First-principles data

Crystal	Symmetry	System	Method	Ionization potential (IP) [eV]
(010)-oriented BaO$_{4}$U surface	No. 57	outermost layer Ba, subsurface 2 O, from the bulk band edges	r2SCAN	4.1
(102)-oriented Ag$_{2}$GaInSe$_{4}$ surface	No. 82	outermost layer Se, subsurface Ag$_{2}$InGaSe$_{2}$, from the bulk band edges	r2SCAN+rVV10	5.7